Simulation summary

At the PBE+D3(BJ) level, a neutral selenium antisite on the tellurium site (Se_Te) (next to 3 Ga) in InGaSeTe (space group P3m1) (calculated in a cell of 32 atoms) shows a mean outward displacement of first-shell atoms from the defect site of -0.065 Å and a largest displacement of a host atom of 0.066 Å.
According to DFT (PBEsol), a neutral Au vacancy in Cs4Au6S5 (space group P31m) (30-atom cell) has a mean outward displacement of first-shell atoms from the defect site of -0.070 Å and a largest displacement of a host atom of 0.344 Å.
At the DFT (PBE) level, a neutral gallium antisite on the phosphorus site (Ga_P) in InGaPAs (space group I212121) (calculated in a cell of 32 atoms) shows a mean outward displacement of first-shell atoms from the defect site of 0.077 Å and a largest displacement of a host atom of 0.118 Å.
At the DFT (PBEsol) level, a neutral Ga vacancy in Na2GaAlO4 (space group Pc) (32-atom cell) shows a mean outward displacement of first-shell atoms from the defect site of 0.190 Å and a largest displacement of a host atom of 0.334 Å.
At the DFT (PBEsol) level, a neutral vacant manganese site (Va_Mn) in NaMnSb (space group P4/nmm) (calculated in a cell of 24 atoms) shows a mean outward displacement of first-shell atoms from the defect site of -0.126 Å and a largest displacement of a host atom of 0.142 Å.
According to DFT (PBEsol), a neutral molybdenum antisite on the silicon site (Mo_Si) in MoNiSi (space group F-43m) (calculated in a cell of 24 atoms) has a mean outward displacement of first-shell atoms from the defect site of 0.178 Å and a largest displacement of a host atom of 0.178 Å.
At the DFT (PBEsol) level, a neutral aluminum antisite on the antimony site (Al_Sb) in Al3PAsSb (space group Cm) (calculated in a cell of 54 atoms) shows a mean outward displacement of first-shell atoms from the defect site of -0.085 Å and a largest displacement of a host atom of 0.419 Å.
At the r2SCAN meta-GGA level, a neutral vacant silicon site (Va_Si) (site 8 of 9) in GeSi9 (space group Cm) (calculated in a cell of 30 atoms) shows a mean outward displacement of first-shell atoms from the defect site of -0.087 Å and a largest displacement of a host atom of 0.120 Å.
According to DFT (PBEsol), a neutral vacant fluorine site (Va_F) in YTeF (space group R-3m) (calculated in a cell of 24 atoms) has a mean outward displacement of first-shell atoms from the defect site of -0.271 Å and a largest displacement of a host atom of 0.648 Å.
According to DFT (PBEsol), a neutral vacant tungsten site (Va_W) in TiWPd2Si4 (space group P4/mmm) (calculated in a cell of 32 atoms) has a mean outward displacement of first-shell atoms from the defect site of -0.061 Å and a largest displacement of a host atom of 0.087 Å.
At the DFT (PBEsol) level, a neutral vacant nitrogen site (Va_N) (site 3 of 6) in ScGa2Al3N6 (space group Cm) (calculated in a cell of 36 atoms) shows a mean outward displacement of first-shell atoms from the defect site of -0.027 Å and a largest displacement of a host atom of 0.153 Å.
According to DFT (PBEsol), a neutral vacant arsenic site (Va_As) in Li2Mg3As2Se (space group P4/mmm) (calculated in a cell of 32 atoms) has a mean outward displacement of first-shell atoms from the defect site of 0.181 Å and a largest displacement of a host atom of 0.513 Å.
According to r2SCAN meta-GGA, a neutral Zr vacancy (next to 6 Pt, 5 Si and 4 Zr) in Zr3TiPt4Si4 (space group Pm) (24-atom cell) has a mean outward displacement of first-shell atoms from the defect site of -0.028 Å and a largest displacement of a host atom of 0.133 Å.
At the DFT (PBEsol) level, a neutral P-on-Ga antisite (next to 3 As and 1 P) in Ga3PAs2 (space group Imm2) (30-atom cell) shows a mean outward displacement of first-shell atoms from the defect site of 0.048 Å and a largest displacement of a host atom of 0.084 Å.
At the DFT (PBE) level, a neutral vacant copper site (Va_Cu) in WMoCuAl5 (space group P4/mmm) (calculated in a cell of 32 atoms) shows a mean outward displacement of first-shell atoms from the defect site of -0.018 Å and a largest displacement of a host atom of 0.022 Å.
At the r2SCAN meta-GGA level, a neutral Ni vacancy in RbNiCl3 (space group P63/mmc) (30-atom cell) shows a mean outward displacement of first-shell atoms from the defect site of 0.167 Å and a largest displacement of a host atom of 0.235 Å.